Computed values

Task: estimate the GGA-PBEsol result for Ti2Mo2S3Se5 (P3m1, No. 156).
Answer: DOS within ~0.4 eV of EF 0.271 states/eV per atom

Q: What does GGA-PBE give for Cd3Zn3S5Se (Pmm2, No. 25) (pressurized to 12 GPa) (remark: doubtful)?
A: The DOS within ~0.4 eV of EF is 0.101 states/eV per atom.